Simulation summary

With HSE06, we obtain for Ta₃VPt₄ in Fmm2, No. 42 a formation energy of -0.8 eV/atom. With r2SCAN, we obtain for the (110) surface plane of Heusler ScPd₂Sn in Fm3̄m, No. 225 (slab thickness = 4.6 Å) a mean distance to the nearest neighbour of 2.666 Å, a distance between the film's outermost nuclei of 2.387 Å and a shortest distance between two atoms of 2.632 Å. Calculations on the (112̄0) surface plane of KIrF₆ in R3̄m, No. 166 (slab thickness = 3.8 Å) with r2SCAN+rVV10 yield a largest spin moment on one atom of 1.063 μB. Calculations on the (100) surface plane of SrCrMn₂F₈ in Cmmm, No. 65 (slab thickness = 3.5 Å) with PBEsol (remark: not the ground state) yield a surface energy of 0.4 J/m2. With r2SCAN, we obtain for a (001) film of La5P4As (about 11 Å thick ({110} on the underlying cubic axes)) a density of states within about 0.2 eV of the Fermi level of 0.242 states/eV per atom. Calculations on MnCo₂ in Cmcm, No. 63 with MEAM (force field) yield a bulk modulus of 183 GPa. With SevenNet-l3i5 (machine-learned potential), we obtain for AgBiSF2 in Cmcm a volume of 21 Å³/atom. Calculations on the (100) surface of ScPtIn2 in I4/mmm (6.7 Å film) with HSE06 yield a theoretical band gap of 0.0 eV. Calculations on a thin film exposing the (110) face of Ti₃Sn (thickness ~10 Å, Pb replacing the outermost Sn atoms) with PBEsol yield a density of states within about 0.2 eV of the Fermi level of 1.307 states/eV per atom, a spin polarisation near the Fermi level of 1.38 % and a largest spin moment on one atom of 0.685 μB. With HISS, we obtain for Co substituting for Fe (site 1 of 2) in Fe6AlGe in P-6m2 (1 in 18) a density of states within about 0.4 eV of the Fermi level of 0.287 states/eV per atom, a spin polarisation near the Fermi level of -18.34 %, a net spin moment of the cell of 50.12 μB and a largest spin moment on one atom of 3.097 μB. Calculations on the (110) surface plane of BaSr₃Pd in Cmc2₁, No. 36 (slab thickness = 14.8 Å) with PBEsol (remark: doubtful: the cells may differ in a second way, such as a distortion that only some of them made, so their differences needn't come from the stated change) yield a distance between the film's outermost nuclei of 13.13 Å. With PET-OMat-S (machine-learned potential), we obtain for SrIr₂As₂ in I4/mmm, No. 139 a shear modulus (Hill average) of 23.28 GPa, a Young's modulus (Hill average) of 64.00 GPa, an elastic constant C11 of 168.8 GPa, an elastic constant C12 of 74.56 GPa, an elastic constant C13 of 58.28 GPa and an elastic constant C33 of 90.73 GPa.